Computed values

At the RPBE level, the (11-1) surface of dysprosium nickel boride (DyNi2B2) in C2/c, no. 15 shows a dissociation barrier of adsorbed N2 (RPBE) of 1.36 eV, a RPBE energy barrier for dissociative chemisorption of N2(g) of 0.71 eV, a dissociative chemisorption energy of N2 with fragments on neighbouring sites at the RPBE level of 0.16 eV, a DFT-RPBE transition state energy for dissociative chemisorption of N2 of 0.71 eV and a RPBE E_ads(N2, molecular) of -0.65 eV.
At the RPBE level, the (112) surface of SmRu2CP in Cmcm shows a dissociation barrier of adsorbed N2 (RPBE) of 2.48 eV, a RPBE energy barrier for dissociative chemisorption of N2(g) of 2.16 eV, a DFT-RPBE transition state energy for dissociative chemisorption of N2 of 2.16 eV and a RPBE E_ads(N2, molecular) of -0.32 eV.
According to RPBE, the (001) surface of gadolinium titanium arsenide (GdTiAs) in I4/mmm, no. 139 has a dissociation barrier of adsorbed N2 (RPBE) of 2.61 eV, a RPBE energy barrier for dissociative chemisorption of N2(g) of 2.14 eV, a dissociative chemisorption energy of N2 with fragments on neighbouring sites at the RPBE level of 1.60 eV, a DFT-RPBE transition state energy for dissociative chemisorption of N2 of 2.14 eV and a RPBE E_ads(N2, molecular) of -0.46 eV.
At the RPBE level, the (010) surface of La2Rh2Ga in Cmce shows a dissociation barrier of adsorbed N2 (RPBE) of 1.25 eV, a RPBE energy barrier for dissociative chemisorption of N2(g) of 0.78 eV, a dissociative chemisorption energy of N2 with fragments on neighbouring sites at the RPBE level of -1.06 eV, a DFT-RPBE transition state energy for dissociative chemisorption of N2 of 0.78 eV and a RPBE E_ads(N2, molecular) of -0.47 eV.
According to RPBE, the (001) surface of europium ruthenium gallium boride (EuRu2Ga2B) in P4/mmm, no. 123 has a dissociation barrier of adsorbed N2 (RPBE) of 2.03 eV, a RPBE energy barrier for dissociative chemisorption of N2(g) of 1.81 eV, a dissociative chemisorption energy of N2 with fragments on neighbouring sites at the RPBE level of 0.18 eV, a DFT-RPBE transition state energy for dissociative chemisorption of N2 of 1.81 eV and a RPBE E_ads(N2, molecular) of -0.22 eV.
According to RPBE, the (111) surface of GdNi4Au in F-43m has a dissociation barrier of adsorbed N2 (RPBE) of 3.06 eV, a RPBE energy barrier for dissociative chemisorption of N2(g) of 2.28 eV, a dissociative chemisorption energy of N2 with fragments on neighbouring sites at the RPBE level of 2.12 eV, a DFT-RPBE transition state energy for dissociative chemisorption of N2 of 2.28 eV and a RPBE E_ads(N2, molecular) of -0.78 eV.
According to RPBE, the (101) surface of CeNiGa intermetallic in Pnma, no. 62 (remark: on (101), nearest to Ni) has a dissociation barrier of adsorbed N2 (RPBE) of 0.64 eV, a DFT-RPBE transition state energy for dissociative chemisorption of N2 of -0.02 eV and a dissociative chemisorption energy of N2 with fragments on neighbouring sites at the RPBE level of -1.77 eV.